First-principles data

Task: estimate the DFT (PBE) result for Ni6CuInAu4 [Pmm2] (remark: doubtful: it includes the strain energy of another functional's geometry).
Answer: energy of mixing from Ni6CuIn5 and Ni6CuAu5 in the Pmm2 structure -32.50 meV/atom